At the r²SCAN+D3(BJ) level, rhombohedral Al3YO6 (#146) shows a calculated band gap of 5.94 eV.
According to GLLB-SC, Ga4P3N (P63mc) has a calculated band gap of 1.08 eV.
According to HSE12s, orthorhombic CuPS (#62) (remark: doubtful) has a calculated band gap of 0.61 eV.
According to PBEsol, Ta4FeCo (I422) (+3% shear strain between [110] and [001]) has a calculated band gap of 0.00 eV.
According to HSE06, Au4Li (I4/mmm) (on the lattice of Au4Cu) has a calculated band gap of 0.00 eV.
At the HSE06 level, tetragonal zirconium orthogermanate (#141) shows a calculated band gap of 6.34 eV.
At the PBEsol level, orthorhombic NiCu2SiSe4 (#42) shows a calculated band gap of 0.00 eV.
According to r²SCAN0, orthorhombic yttrium orthoscandate (#74) (at a pressure of 5 GPa) has a calculated band gap of 6.49 eV. In experiments on YScO3 (phase not stated), the band gap is 5.8 eV (film, co-sputtered on Ge).
According to evGW0@PBEsol, Sr2CaMgO4 (I-4m2) has a calculated band gap of 5.59 eV.
At the r2SCAN level, monoclinic ordered V5In0.5Ga0.5 (#12) ((100)-plane biaxial strain: +2%, cell clamped out of plane) shows a calculated band gap of 0.00 eV.
At the LAK level, orthorhombic SnZnCu2Se2S2 (#31) shows a calculated band gap of 0.43 eV.
According to HSE06, tetragonal GaAsS4 (#82) (at a pressure of 3 GPa) has a calculated band gap of 2.50 eV.
At the HSE06 level, monoclinic NbTaSc2O8 (#3) shows a calculated band gap of 5.37 eV.
According to HSE06, tetragonal Cd2Mg2Ca (#139) has a calculated band gap of 0.00 eV.
At the PBEsol+D3 level, tetragonal MgCs2H4 (#139) (under biaxial strain of +1.2% in the (100) plane) shows a calculated band gap of 2.89 eV.
At the LMBJ level, tetragonal magnesium boronitride (#123) shows a calculated band gap of 1.20 eV.